[DFT (LDA)] AlGeNa (F-43m): E_f = -0.08 eV/atom
[TM] Sc2AsTe (R-3m): E_f = -1.38 eV/atom
[DFT-PBEsol] IrNaSe₂ (R3m): E_f = -0.57 eV/atom
[RPA@r²SCAN] Be₄OSe₃ (Amm2): E_f = -1.21 eV/atom
[hybrid DFT (HSE06)] Au₆GaHf₃Zn₂ (Immm): E_f = -0.46 eV/atom
[PET-OMat-S (machine-learned potential)] Al₂Ga₂PSb₃ (Cm): E_f = -0.20 eV/atom
[DFT (LDA)] AuCu₂Mg (P4/mmm): E_f = -0.21 eV/atom
[r²SCAN+rVV10] SnPtS4 (P3m1), 1 + 1 superlattice (remark: doubtful: it includes the strain energy of another functional's geometry): E_f = -0.54 eV/atom
[DFT (r2SCAN)] InSTl (Cmcm): E_f = -0.45 eV/atom
[DFT (r2SCAN)] AsCsK₂ (Fm-3m): E_f = -0.44 eV/atom
[MACE-MPA-0 (machine-learned potential)] As₅BGaIn₃ (Cm): E_f = -0.07 eV/atom
[TPSS] CuZnZr₂ (P4/mmm): E_f = -0.19 eV/atom
[r²SCAN+rVV10] CrIr₈Mo (P4/m): E_f = -0.16 eV/atom
[hybrid DFT (HSE06)] Hf₂In₃La (P4/mmm) (remark: doubtful: it includes the strain energy of another functional's geometry): E_f = -0.24 eV/atom
[WC] Hf₂PtS₈Sn (C2/m) (remark: doubtful: it includes the strain energy of another functional's geometry): E_f = -0.94 eV/atom
[DFT-PBEsol] In₃N₇Sc₄ (Immm): E_f = -1.07 eV/atom
[AM05] AgHgLiSe₄Si (I-4) (remark: doubtful: it includes the strain energy of another functional's geometry): E_f = -0.47 eV/atom
[DFT-PBEsol] F₆PTl (R-3): E_f = -2.53 eV/atom
[PET-MAD-S 1.6 (machine-learned potential)] LaRuRhAs2 (I-4m2): E_f = -0.96 eV/atom
[r²SCAN+rVV10] Ba₃O₄Pt (I4/mmm): E_f = -2.35 eV/atom
[DFT-PBEsol] AuKMgSe₂ (P2/c): E_f = -0.90 eV/atom
[DFT (r2SCAN)] ZnCd3O4 (Pm-3m): E_f = -1.25 eV/atom
[PET-OMAD-S (machine-learned potential)] AgBiSn (F-43m): E_f = 0.04 eV/atom
[DFT (r2SCAN)] Al₂NiRh (Cmmm): E_f = -0.88 eV/atom
[SevenNet-l3i5 (machine-learned potential)] D022 Ni₃V: E_f = -0.26 eV/atom
[AM05] Ru₃V₂ (I4/mmm): E_f = -0.12 eV/atom
[DFT (LDA)] CoNiPt₂ (C2/m) (remark: doubtful: it includes the strain energy of another functional's geometry): E_f = 0.02 eV/atom
[DFT-PBEsol] Ga₃Si₅Ti₄ (Cm): E_f = -0.57 eV/atom
[hybrid DFT (HSE06)] Y2PtO2 (I4/mmm) (remark: doubtful: it includes the strain energy of another functional's geometry): E_f = -2.77 eV/atom
[hybrid DFT (HSE06)] K₂PbTe₄Zr (P2/m): E_f = -1.00 eV/atom
[AM05] TiVC (Cmmm) (remark: doubtful: it includes the strain energy of another functional's geometry): E_f = -0.59 eV/atom
[DFT (r2SCAN)] V₂ZnZr₃ (P4/mmm) (remark: not the ground state; doubtful): E_f = 0.06 eV/atom